Computed values

DD-PBE0 predicts that GaAlB2N4 (space group Amm2) (-0.8% isotropic strain within the (001) plane) has a theoretical smallest direct gap of 4.840 eV. r²SCAN+SOC gives GaAl4PAs4 (space group Imm2) (at 6 GPa) a volume of 20.9 Å³/atom.